DFT results

| Crystal | Space group | System | Method | Density of states within about 0.2 eV of the Fermi level [states/eV per atom] | Spin polarisation near the Fermi level [%] | Largest spin moment on one atom [μB] |
|---|---|---|---|---|---|---|
| orthorhombic Fe3Co2Ni | #65 | under biaxial strain of +3% in the (001) plane | WC | 1.124 | -72.75 | 2.848 |